Computed values

dehydrated amorphous SiO2 with 1.4 free OH groups per nm² and strained, exposed Si atoms, reaction MoCl5 → MoCl4* + Cl* at a full inhibitor layer of aniline (bound by aniline → C6H6N* + H*; 1.4 per nm²), 1.45 nm² cell by optB88-vdW//r²SCAN+rVV10 (remark: not checked against measurements; one patch of a glass that a learned potential made; the slab has a lower form) -> energy of the transition state with respect to the separated reactants 0.16 eV, ΔE‡ (from the adsorbed state) 1.38 eV, energy of the adsorbed products relative to the separated reactants -0.99 eV
amorphous Al2O3 with 7.2 OH per nm², reaction O-H* + Ru(EtCp)2 → O-Ru(EtCp)* + EtCpH (Ru(EtCp)2 = bis(ethylcyclopentadienyl)ruthenium) at a full inhibitor layer of butylphosphonic acid (bound by BuPO3H2 + OH* → PC4H10O3* + H2O; 5.4 per nm²), 1.11 nm² cell by r²SCAN+rVV10 (remark: not checked against measurements; from a constrained structure, not a true saddle; one patch of a glass that a learned potential made; the reference layer relaxed to a lower form; the slab has a lower form) -> energy of the transition state with respect to the separated reactants 11.57 eV, ΔE‡ (from the adsorbed state) 12.30 eV, ΔE‡ shift of the TS level by the inhibitor (inhibited − uninhibited, best site on each) 10.70 eV
bare (0001) face of cobalt, reaction [C2H3O2]* + Ru(EtCp)2 → EtCp* + [C2H3O2]Ru(EtCp)* (Ru(EtCp)2 = bis(ethylcyclopentadienyl)ruthenium) at a full inhibitor layer of acetic acid (bound by AcOH → C2H3O2* + ½ H2; 6.8 per nm²), 1.47 nm² cell by rev-vdW-DF2//r²SCAN+rVV10 (remark: not checked against measurements; a surface atom is drawn up, over an unknown barrier; from a constrained structure, not a true saddle) -> energy of the transition state with respect to the separated reactants 5.95 eV, ΔE‡ (from the adsorbed state) 6.53 eV
a-WO3 with 4.1 OH/nm² (W native oxide model), reaction O-H* + MoCl5 → O-MoCl4* + HCl at a full inhibitor layer of (dimethylamino)trimethylsilane (bound by SiMe3(NMe2) + H* → SiC3H9* + C2H7N; 2.7 per nm²), 1.46 nm² cell by optB88-vdW//r²SCAN+rVV10 (remark: not checked against measurements; from a constrained structure, not a true saddle; may be too low, as electrons probably enter the slab's coarsely sampled conduction band; one patch of a glass that a learned potential made; the true top may be higher) -> energy of the transition state with respect to the separated reactants 1.77 eV, ΔE‡ (from the adsorbed state) 2.42 eV, ΔE‡ shift of the TS level by the inhibitor (inhibited − uninhibited, best site on each) 2.15 eV
a-Si3N4 slab terminated by NH2 (4.3 nm⁻²) and NH (4.3 nm⁻²), reaction N-H* + Hf(MeCp)2Me(OMe) → N-Hf(MeCp)2Me* + MeOH (Hf(MeCp)2Me(OMe) = methoxo(methyl)bis(methylcyclopentadienyl)hafnium) at a full inhibitor layer of acetylacetone (enol) (bound by Hacac + NH2* → C5H7O2* + NH3; 3.4 per nm²), 1.16 nm² cell by ωB97M-V//r²SCAN+rVV10 (remark: not checked against measurements; from a constrained structure, not a true saddle; its edge-sharing tetrahedra may be unusually reactive; one patch of a glass that a learned potential made; the slab has a lower form) -> energy of the transition state with respect to the separated reactants 7.63 eV, ΔE‡ (from the adsorbed state) 8.55 eV, ΔE‡ shift of the TS level by the inhibitor (inhibited − uninhibited, best site on each) 7.81 eV
borosilicate glass with four B to 15 Si (modelled as Si30B8O72), reaction B-O + NH3 → B-NH2 + H-O of one molecule with one B-O bond, at one 1.37 Å bond picked for a low transition state, with the attacked B bonded to 3 O, and the leaving O to 1 B and 1 Si at an angle of 124° to the bond by r²SCAN on r²SCAN+rVV10 geometries (remark: barely checked against measurements; the glass is a bond-switching model; probably about 0.2 eV too low, to judge by coupled cluster on molecules) -> ETS (vs. free gas + empty glass) 0.51 eV, activation energy Ea from the lowest-energy pre-reaction state at the bond 1.34 eV
bare Cu(111), reaction SiH2I2 → SiHI2* + H*, 0.88 nm² cell by optB88-vdW//r²SCAN+rVV10 (remark: r2SCAN+rVV10 missed its lab check on barriers) -> energy of the transition state with respect to the separated reactants -0.65 eV
pristine (100) surface of TiN, reaction RuCp2 → C10H9Ru* + H* (by C-H scission, on the surface's metal atoms; RuCp2 = bis(cyclopentadienyl)ruthenium) at a full inhibitor layer of 3-hexyne (bound by hexyne → C6H9* + ½ H2; 2.8 per nm²), 1.78 nm² cell by r²SCAN+rVV10 (remark: not checked against measurements; a higher saddle may lie on the way; an unconfirmed saddle) -> energy of the transition state with respect to the separated reactants 2.23 eV, ΔE‡ shift of the TS level by the inhibitor (inhibited − uninhibited, best site on each) 1.49 eV
MgSiO3 (amorphous), reaction Si-O + NH3 → Si-NH2 + H-O of one molecule with one Si-O bond, at one 1.61 Å bond picked as typical, with the attacked Si bonded to 4 O, and the leaving O to 1 Si and 3 Mg at angles of 82°, 99° and 113° to the bond by r²SCAN+rVV10 (remark: barely checked against measurements; a learned potential made the glass; other bonds change too; probably about 0.2 eV too low, to judge by coupled cluster on molecules; the search is unsure in glasses with a metal; the attacked bond doesn't fully break) -> ETS (vs. free gas + empty glass) 2.42 eV
bare W(110), reaction MoCl5 → MoCl4* + Cl* at a full inhibitor layer of thiophene (bound by thiophene → C4H4S*; 2.7 per nm²), 1.48 nm² cell by rev-vdW-DF2//r²SCAN+rVV10 (remark: not checked against measurements; from a constrained structure, not a true saddle) -> energy of the transition state with respect to the separated reactants -0.85 eV, ΔE‡ shift of the TS level by the inhibitor (inhibited − uninhibited, best site on each) 5.28 eV
a-HfO2 (6.7 OH/nm²), reaction Ru(tmm)(CO)3 → Ru(tmm)(CO)2* + CO (Ru(tmm)(CO)3 = tricarbonyl(trimethylenemethane)ruthenium) at a full inhibitor layer of butanethiol (bound by BuSH + OH* → C4H9S* + H2O; 3.3 per nm²), 1.19 nm² cell by optB88-vdW//r²SCAN+rVV10 (remark: not checked against measurements; a structure isn't fully relaxed; from a constrained structure, not a true saddle; one patch of a glass that a learned potential made) -> energy of the transition state with respect to the separated reactants 2.93 eV, ΔE‡ (from the adsorbed state) 3.76 eV, ΔE‡ shift of the TS level by the inhibitor (inhibited − uninhibited, best site on each) 2.35 eV
bare (0001) face of ruthenium, reaction RuO4 → RuO3* + O* at a full inhibitor layer of N,N-dimethylaniline (bound by PhNMe2 → C8H10N* + ½ H2; 1.9 per nm²), less one molecule per cell,, 1.57 nm² cell by r²SCAN+rVV10 (remark: not checked against measurements; an unconfirmed saddle) -> energy of the transition state with respect to the separated reactants -5.65 eV, ΔE‡ shift of the TS level by the inhibitor (inhibited − uninhibited, best site on each) -0.39 eV
clean β-Ga2O3(010) surface, ligand transfer O* + MoF6 → O-MoF5* + F*, which hands F to a top Ga atom (originally bonded to 3 O), 1.37 nm² cell by HSE06-D3(BJ)//r²SCAN+rVV10 (remark: not checked against measurements; the surface is metastable, as it has a lower form) -> ETS − E_separated reactants -2.20 eV, activation barrier in the reverse direction 0.27 eV
bare (110) face of molybdenum, reaction Mo(CO)6 → Mo(CO)6* (between the inhibitors) at a full inhibitor layer of butylamine (bound by BuNH2 → C4H10N* + ½ H2; 5.9 per nm²), less one molecule per cell,, 1.54 nm² cell by r²SCAN+rVV10 (remark: not checked against measurements; the top may be a constrained point on the way into the layer) -> energy of the transition state with respect to the separated reactants 1.05 eV
amorphous InGaZnO4 with 6.9 OH per nm², reaction O-H* + HfCl4 → O-HfCl3* + HCl (first ligand exchange), 1.16 nm² cell by RPBE//r²SCAN+rVV10 (remark: r2SCAN+rVV10 missed its lab check on barriers; one patch of a glass that a learned potential made) -> ETS − E(separated reactants) 0.07 eV, activation energy of the reverse reaction starting from the adsorbed products 0.23 eV
organosilicate glass (SiCOH) with CH3/Si = 1/3 (Si30C10O55H30 model), reaction Si-O + H2O → Si-OH + H-O of one molecule with one Si-O bond, lowest found in a search over such bonds by r²SCAN+rVV10 (remark: barely checked against measurements; the glass is a bond-switching model; probably about 0.2 eV too low, to judge by coupled cluster on molecules) -> ETS (vs. free gas + empty glass) 0.51 eV
fluorosilicate glass (SiOF) with 7% F (modelled as Si36F8O68), reaction Si-O + NH3 → Si-NH2 + H-O of one molecule with one Si-O bond, at one 1.61 Å bond picked for a low transition state, with the attacked Si bonded to 1 F and 3 O, and the leaving O to 2 Si at an angle of 135° to the bond by r²SCAN+rVV10 (remark: barely checked against measurements; the glass is a bond-switching model; probably about 0.2 eV too low, to judge by coupled cluster on molecules) -> ETS (vs. free gas + empty glass) 0.64 eV
hydroxylated rutile SnO2(110), with 4.7 terminal OH and 4.7 bridging OH per nm², reaction O-H* + SiMe3(NMe2) → O-SiMe3* + HNMe2 (SiMe3(NMe2) = (dimethylamino)trimethylsilane), 1.29 nm² cell by rev-vdW-DF2//r²SCAN+rVV10 (remark: r2SCAN+rVV10 missed its lab check on barriers; a lower path may exist; sensitive to the slab's thickness) -> energy of the transition state with respect to the separated reactants 0.06 eV, highest barrier measured from an on-path minimum 0.82 eV
amorphous SiOCN (hydrogen content 11 at.%, cell composition Si40O40N18C10H14), reaction Si-O + HF → Si-F + H-O of one molecule with one Si-O bond, at one 1.65 Å bond picked for a low transition state, with the attacked Si bonded to 1 O, 2 N and 1 C, and the leaving O to 2 Si at an angle of 121° to the bond by r²SCAN on r²SCAN+rVV10 geometries (remark: barely checked against measurements; the glass is a bond-switching model; probably about 0.2 eV too low, to judge by coupled cluster on molecules; the highest of 2 saddles) -> ETS (vs. free gas + empty glass) 0.25 eV, activation energy Ea from the lowest-energy pre-reaction state at the bond 0.74 eV
bare (111) face of platinum, reaction RuCp2 → Ru(C5H5)* + C5H5* (RuCp2 = bis(cyclopentadienyl)ruthenium), 1.07 nm² cell by r²SCAN+rVV10 (remark: this method missed its lab check on barriers; a higher saddle may lie on the way; its electronic state is in doubt) -> energy of the transition state with respect to the separated reactants -2.03 eV
PSG with a 1:8 P:Si atomic ratio (modeled as Si32P4O74), reaction P-O + H2O → P-OH + H-O of one molecule with one P-O bond, at one 1.54 Å bond picked as typical, with the attacked P bonded to 4 O, and the leaving O to 1 P and 1 Si at an angle of 157° to the bond by PBE0-D3(BJ) on r²SCAN+rVV10 geometries (remark: barely checked against measurements; the glass is a bond-switching model; probably about 0.2 eV too low, to judge by coupled cluster on molecules; the highest of 2 saddles; the H passes by way of another atom; a higher saddle may lie on the way) -> ETS (vs. free gas + empty glass) 1.43 eV